{"formula": "rhombohedral S3 Se1 Tl3 V1", "sg": "R3m", "xc": "LDA", "remark": "doubtful: it includes the strain energy of another functional's geometry", "enthalpy of mixing ΔH_mix from the I-43m end members Tl3VSe4 and Tl3VS4 [meV per atom]": -1.442}
{"formula": "rhombohedral S1 Se3 Tl3 V1", "sg": "R3m", "xc": "TPSS", "remark": "doubtful: it includes the strain energy of another functional's geometry", "enthalpy of mixing ΔH_mix from the I-43m end members Tl3VSe4 and Tl3VS4 [meV per atom]": -0.895}